Calculated properties

Task: estimate the r²SCAN+rVV10 result for initially clean NiSi(010) (Pnma setting, b the shortest axis) after adsorption of 3.5 O/nm² (1.13 nm² cell) (remark: a rebuilt layer, which a real surface needn't reach; from a provisional projection; the starting surface has a lower form).
Answer: average ICOHP per intact back bond to Ni or Si prior to modification, for surface Si subsequently coordinated by 1 added O -2.22 eV and average ICOHP of intact back bonds to Ni and Si after modification, for surface Si bonded to 1 added O -2.20 eV